Simulation summary

According to HISS, the (3 1 1) surface of fcc Ag (d_slab = 15.9 Å) has a D(E) averaged from about 0.2 eV below to about 0.2 eV above E_F of 0.232 states/eV per atom.

At the mBEEF level, a (10-10) film of La2Pd6Al (about 10 Å thick (on the ordered crystal's own axes)) shows a D(E) averaged from about 0.2 eV below to about 0.2 eV above E_F of 0.418 states/eV per atom.

According to HISS, RhCo2Pt in I-4m2 has a D(E) averaged from about 0.2 eV below to about 0.2 eV above E_F of 0.380 states/eV per atom, a spin polarization near the Fermi level of -46.44 % and a largest local magnetic moment (spin contribution) of 2.216 Bohr magnetons.

At the DFT-LDA level, rhombohedral STeTi in R-3m, rhombohedral shows a D(E) averaged from about 0.2 eV below to about 0.2 eV above E_F of 0.452 states/eV per atom.

According to HSE, the (1 1 0) surface of tetragonal Cu2Pt3 in P4/m, tetragonal (d_slab = 4.3 Å) has a D(E) averaged from about 0.2 eV below to about 0.2 eV above E_F of 0.510 states/eV per atom.

According to HSE03, a film, in (10-10) orientation, of As2MnSc6 (thickness ≈ 12 Å, indices referred to the ordered cell, La substituted for the outermost Sc) has a D(E) averaged from about 0.2 eV below to about 0.2 eV above E_F of 0.429 states/eV per atom, a spin polarization near the Fermi level of 15.59 % and a largest local magnetic moment (spin contribution) of 3.393 Bohr magnetons.

According to r²SCAN, the (11-20) surface of hexagonal ordered W0.75Mo0.25C in P-6m2, hexagonal (d_slab = 4.3 Å) has a D(E) averaged from about 0.2 eV below to about 0.2 eV above E_F of 0.674 states/eV per atom.

According to GGA-PBEsol, the (11-20) surface of PtPdNi2 in R-3m (6.6 Å film) has a D(E) averaged from about 0.2 eV below to about 0.2 eV above E_F of 1.826 states/eV per atom, a spin polarization near the Fermi level of -50.00 % and a largest local magnetic moment (spin contribution) of 0.844 Bohr magnetons.